Simulation summary

Within r2SCAN + SOC, KNa3Cu2P2 (space group Pm) is found to have an energy separation of the spin-split valence bands of 0.00 meV, a conduction-band spin splitting of 0.00 meV and a linear spin-splitting coefficient of the conduction band of 0.11 eV Å.
K3CrO3F3 (space group R3) was studied in r2SCAN + SOC, where its energy separation of the spin-split valence bands equals 4 meV and its conduction-band spin splitting equals 0.00 meV.